DFT results

| Crystal | Case | Functional | Remark | Phonon thermal conductivity k$_{ph}$ at 300 K for a Casimir length of 20 nm [W/m·K] | Phonon thermal conductivity k$_{ph}$ at 300 K for a Casimir length of 100 nm [W/m·K] | Phonon thermal conductivity k$_{ph}$ at 300 K for a Casimir length of 1000 nm [W/m·K] |
|---|---|---|---|---|---|---|
| 4H-SiC | Hf at the Si position, 4H, Si(k) site, neutral charge state, defect concentration 1×10²⁰ cm⁻³, directionally averaged | r2SCAN + T-matrix and Boltzmann transport | this method missed its lab check | 25.7 | 53.9 | 80.9 |